Calculated properties

When Ca2HfZrO6 (P4/mmm) is calculated with HSE06@PBE, the computed lowest direct bandgap is 5.362 eV.

When wurtzite InSb (P63mc) is calculated with revPBE+D3(BJ), the lowest optical-branch frequency at the BZ center (negative for an imaginary mode) is 20.71 cm-1.

When Ti6BSi2 (P-62m) is calculated with GGA-PBEsol, the DOS at E_F is 0.609 states/eV per atom.

We ran Stillinger-Weber (force field) on Cd5Se4Te (I-4m2) and found that its C44 is 32.52 GPa, its Voigt-Reuss-Hill Poisson ratio ν_VRH is 0.268, its aggregate compressional wave velocity V_P is 3.885 km s⁻¹, its speed of sound (shear waves, polycrystal) is 2.189 km s⁻¹ and its elastic-constant Debye temperature T_D is 236.3 K.